- In$_{4}$P$_{6}$S$_{18}$ (P2$_{1}$/c, No. 14): LAK formation energy -0.52 eV per atom
- CdCl2-type cobalt chloride: PBE+U electronic permittivity 3.18